First-principles data

With GGA-PBEsol, we obtain for Mo₃Ta₃W [R3m, rhombohedral] ((0001) biaxial strain, ε = -2.25%) (remark: doubtful: the k-mesh, or the interpolation on it, may be too coarse) a density of states N(E) averaged over approximately EF ± 0.2 eV of 0.466 states/eV per atom.
With WC, we obtain for 1T-MoTe₂ a density of states N(E) averaged over approximately EF ± 0.2 eV of 0.391 states/eV per atom and an average Fermi velocity of 3.351 10⁵ m/s.
With LDA, we obtain for alpha-Ti [P6₃/mmc, hexagonal] (uniaxially strained by +1% along [11̄00]) a density of states N(E) averaged over approximately EF ± 0.2 eV of 1.061 states/eV per atom, an E_strained − E_unstrained of 0.453 meV per atom and a longitudinal stress in uniaxial tension (+) or compression (−) of 0.868 GPa.
With LDA, we obtain for ordered Sn₀.₅Ge₀.₅ [P6₃mc, hexagonal] a density of states N(E) averaged over approximately EF ± 0.2 eV of 0.041 states/eV per atom.
Calculations on HfMoN2 [P-6m2] (+1.6% biaxial strain in the (10-10) plane, other dimensions held) with GGA-PBEsol yield a density of states N(E) averaged over approximately EF ± 0.2 eV of 0.274 states/eV per atom, an average Fermi velocity of 2.348 10⁵ m/s, an E_strained − E_unstrained of 12.49 meV per atom and a half-trace of the in-plane stress tensor (compression negative) of 11.47 GPa.
With revTPSS, we obtain for Co₃Mn₂Pd₃ [P4̄m2, tetragonal] a density of states N(E) averaged over approximately EF ± 0.2 eV of 0.907 states/eV per atom, a spin polarization near EF of -51.97 % and a maximum spin magnetic moment on a single atom of 3.844 Bohr magnetons.
With GGA-PBEsol, we obtain for ordered PbGe₀.₅Si₂.₅ [Cmm2, orthorhombic] (uniaxially strained by +1.6% along [001]) (remark: doubtful) a density of states N(E) averaged over approximately EF ± 0.2 eV of 0.087 states/eV per atom.
Calculations on Al₂CGeMg [P3m1, trigonal] (external pressure of 4.5 GPa) with SCAN yield a density of states N(E) averaged over approximately EF ± 0.2 eV of 0.134 states/eV per atom.
Calculations on H₃Y [Fm3̄m, cubic] ((001) biaxial strain, ε = -1.2%) with r²SCAN yield a density of states N(E) averaged over approximately EF ± 0.2 eV of 0.051 states/eV per atom, an E_strained − E_unstrained of -0.036 meV per atom and a half-trace of the in-plane stress tensor (compression negative) of -0.094 GPa.
Calculations on SnTiZn [P6₃/mmc, hexagonal] with GGA-PBE yield a density of states N(E) averaged over approximately EF ± 0.2 eV of 0.795 states/eV per atom, a spin polarization near EF of 32.36 % and a maximum spin magnetic moment on a single atom of 0.545 Bohr magnetons.
Calculations on β-tin Ge with PW91 yield a density of states N(E) averaged over approximately EF ± 0.2 eV of 0.415 states/eV per atom and an average Fermi velocity of 13.18 10⁵ m/s.
With PBE+D4, we obtain for AsGa₃Sb₂ [P3m1, trigonal] ((0001) biaxial strain, ε = +1%) (remark: doubtful) a density of states N(E) averaged over approximately EF ± 0.2 eV of 0.036 states/eV per atom.
Calculations on AgBr₂F₂Sb [P4mm, tetragonal] ((001) biaxial strain, ε = +1%) with rev-vdW-DF2 yield a density of states N(E) averaged over approximately EF ± 0.2 eV of 0.062 states/eV per atom.
Calculations on SSeTa [P6̄m2, hexagonal] (at the lattice parameters of ReSSe) with rev-vdW-DF2 yield a density of states N(E) averaged over approximately EF ± 0.2 eV of 0.897 states/eV per atom.
With r²SCAN, we obtain for N₂NbTi [I4₁/amd, tetragonal] a density of states N(E) averaged over approximately EF ± 0.2 eV of 0.452 states/eV per atom and a total energy with respect to the P2/m structure of 6.83 meV per atom.
Calculations on Sn₂Ti [I4/mcm, tetragonal] with LDA yield a density of states N(E) averaged over approximately EF ± 0.2 eV of 0.795 states/eV per atom.
Calculations on CZr [Fm3̄m, cubic] (at the lattice parameters of TaC) with r²SCAN yield a density of states N(E) averaged over approximately EF ± 0.2 eV of 0.123 states/eV per atom.
Calculations on Ti4CN3 [R-3m] (-1.5% biaxial strain in the (0001) plane) with r²SCAN yield a density of states N(E) averaged over approximately EF ± 0.2 eV of 0.355 states/eV per atom.
Calculations on LaNiZn₂ [Cmmm, orthorhombic] with GGA-PBEsol yield a density of states N(E) averaged over approximately EF ± 0.2 eV of 0.657 states/eV per atom.
With GGA-PBE, we obtain for FeCoMnNi [Pmmm] (-1% uniaxial strain along [100]) a density of states N(E) averaged over approximately EF ± 0.2 eV of 1.340 states/eV per atom, an average Fermi velocity of 2.611 10⁵ m/s, a spin polarization near EF of 36.63 % and a maximum spin magnetic moment on a single atom of 1.645 Bohr magnetons.
With GGA-PBEsol, we obtain for ordered In₀.₇₅Ga₀.₂₅P [Pmmm, orthorhombic] (external pressure of 3 GPa) (remark: doubtful) a density of states N(E) averaged over approximately EF ± 0.2 eV of 0.371 states/eV per atom.
Calculations on N₂VZr [Imm2, orthorhombic] with revPBE yield a density of states N(E) averaged over approximately EF ± 0.2 eV of 0.449 states/eV per atom, an average Fermi velocity of 1.962 10⁵ m/s, a spin polarization near EF of -31.04 % and a maximum spin magnetic moment on a single atom of 0.561 Bohr magnetons.
Calculations on CoHfNiSi₂ [I4̄m2, tetragonal] ((001) biaxial strain, ε = -2.4%) with GGA-PBEsol yield a density of states N(E) averaged over approximately EF ± 0.2 eV of 0.667 states/eV per atom, an E_strained − E_unstrained of 13.10 meV per atom and a half-trace of the in-plane stress tensor (compression negative) of -7.003 GPa.
Calculations on Al₂PtRh [C2/m, monoclinic] (at the lattice parameters of RhCuAl₂) with PW91 yield a density of states N(E) averaged over approximately EF ± 0.2 eV of 0.548 states/eV per atom and an average Fermi velocity of 5.410 10⁵ m/s.